According to r²SCAN+rVV10, osmium(0001)/zirconia(110) (polar orthorhombic hafnia structure) has an equilibrium interface separation d_eq of 2.08 angstrom.

According to r²SCAN+rVV10, the Pca21 zirconia(110)/Fm-3m silver(110) interface (remark: this method missed its lab check) has an out-of-plane static dielectric constant of the film material (bulk value) of 24.4 and a bulk electronic dielectric constant of the film material normal to the interface of 5.11.

At the r²SCAN+rVV10 level, sodium(110)/niobium monoboride (111) (CrB structure) shows an ideal work of separation (W_sep) of 1.30 J m-2, an adhesion energy W_ad (capped at twice the metal's surface energy) of 0.53 J m-2, an angle of contact of 0 degrees and an equilibrium interface separation d_eq of 2.35 angstrom.

According to r2SCAN meta-GGA, a Ta3Sn/silicon(110) stack has a specific interface energy γ_i of 0.66 J m-2.

At the r²SCAN+rVV10 level, ruthenium(0001)/zinc gallate (001) (spinel structure) shows an equilibrium interface separation d_eq of 1.84 angstrom.

At the HSE06+SOC level, an AlGaAs (43.75% Al)/magnesium sulfide heterostructure grown on GaAs(110) (remark: this method failed a lab check: barrier for electrons) shows a conduction band step from Al0.4375Ga0.5625As to MgS of 0.045 eV.

According to r²SCAN+rVV10, the P-3m1 Sb2Te(0001)/P-62m Pt2Ge(11-21) interface has a separation work of 1.31 J m-2, a shortest interatomic distance across the interface of 2.57 angstrom and a work function of Sb2Te minus that of Pt2Ge of -0.79 eV.

At the r²SCAN with HSE06 band edges level, the a-SiO2/Ta3Ti interface (remark: a learned potential made the glass; doubtful) shows a φ_Bp of 5.293 eV.

At the r²SCAN+rVV10 level, P21/c Bi2O3(010) on P42/mnm ZnF2(101) shows a separation work of 0.71 J m-2, a shortest interatomic distance across the interface of 1.89 angstrom and a potential step due to the interface dipole of -1.09 eV.

At the r²SCAN+rVV10 level, Mo(110) on MgSiN2(100) (β-NaFeO2 structure) shows an equilibrium interface separation d_eq of 1.90 angstrom.

At the r²SCAN with HSE06 band edges level, crystalline NbAlN2 on amorphous HfO2 with 4.5 O/nm² between them (remark: a learned potential made the glass; doubtful) shows a φ_Bp of 3.753 eV.

According to r²SCAN+rVV10, the P63/mmc molybdenum disulfide (0001)/P63mc lead iodide (0001) [4H polytype] interface has a separation work of 0.23 J m-2, a shortest interatomic distance across the interface of 3.58 angstrom and a potential step due to the interface dipole of 0.08 eV.

At the r²SCAN+rVV10 level, the Ia-3 yttrium oxide (110)/Fm-3m zirconia(110) interface shows a separation work of 3.21 J m-2, a shortest interatomic distance across the interface of 2.10 angstrom and a potential step due to the interface dipole of -1.04 eV.

At the r²SCAN+rVV10 level, the Pnma La2TiO5(001)/P-4m2 Si3Ge(112) [diamond structure (110)] interface shows a separation work of 1.82 J m-2, a shortest interatomic distance across the interface of 1.67 angstrom and a potential step due to the interface dipole of -2.62 eV.

According to HSE06+SOC, a Zn0.0625Cd0.9375S0.6875Se0.3125/CdMgSe (18.75% Cd) heterostructure grown on InP(001) has a conduction band step from Zn0.0625Cd0.9375S0.6875Se0.3125 to Cd0.1875Mg0.8125Se of 0.889 eV, a valence band step from Cd0.1875Mg0.8125Se to Zn0.0625Cd0.9375S0.6875Se0.3125 of 0.294 eV, a calculated energy gap of Zn0.0625Cd0.9375S0.6875Se0.3125 of 1.829 eV and a calculated energy gap of Cd0.1875Mg0.8125Se of 3.011 eV.

According to r²SCAN+rVV10, indium(101)/hafnium silicate (100) (zircon structure) (remark: this method failed a lab check: a work of adhesion's change between two substrates) has an ideal work of separation (W_sep) of 0.56 J m-2, an adhesion energy W_ad (capped at twice the metal's surface energy) of 0.56 J m-2 and an angle of contact of 85 degrees.

At the r²SCAN+rVV10 with HSE06 band edges level, I-42d AgGaTe2(110) on C2/m SrBi2O4(100) shows a valence band step from SrBi2O4 to AgGaTe2 of 2.22 eV and a conduction band step from SrBi2O4 to AgGaTe2 of -0.26 eV.

According to r²SCAN+rVV10 with HSE06 band edges, Mg(0001) on Hf-ended SrHfO3(010) (orthorhombic perovskite structure) has a φ_Bn of 1.48 eV.

At the r²SCAN with HSE06 band edges level, a PdCoO2/indium phosphide (110) stack (remark: this method failed a lab check: a barrier's change between two contacts on one III–V crystal; this method failed a lab check: a barrier's change between two nitrides or other such compounds on Si or Ge) shows a φ_Bn of 0.54 eV and a φ_Bp of 0.80 eV.

At the r²SCAN+rVV10 level, the P213 PtAl(100)/F-43m boron nitride (110) interface (remark: this method failed a lab check: work of separation) shows a separation work of 1.21 J m-2.

According to r²SCAN with HSE06 band edges, TiGa3 on Ga2AsP(001) (remark: this method failed its lab check) has a φ_Bn of 1.18 eV and a φ_Bp of 0.62 eV.

According to r²SCAN+rVV10, the C2/c LSO(11-1)/Pnma distrontium silicide (010) interface has a separation work of 1.52 J m-2, a shortest interatomic distance across the interface of 2.46 angstrom and a potential step due to the interface dipole of -0.85 eV.

According to dielectric-dependent PBE0, amorphous B0.8Sc0.2O1.5 on GaAs (remark: a learned potential made the glass; this method failed its lab check) has a calculated E_g,ins of 8.784 eV.

At the r²SCAN+rVV10 level, the I4/mmm Gd2BiO2(001)/F-43m zinc sulfide (100) interface shows a shortest interatomic distance across the interface of 2.96 angstrom and a potential step due to the interface dipole of -1.73 eV.